DFT results

When SiH3SiHSiH3 on the Si-terminated tetragonal MoSi2(112) surface at an initial I coverage of 5.6 atoms/nm² (periodic surface cell of 1.24 square nanometres) is calculated with rev-vdW-DF2 (remark: the surface itself rearranges; the layer rearranges into a higher form than its reference, and a lower one may exist; the search may have missed a lower arrangement of the layer), the shortest bond from adsorbate Si to surface Si is 2.39 Å, the longest Si-H bond length within the adsorbate is 1.51 Å and the Si-Si bond length within the adsorbate is 2.36 Å.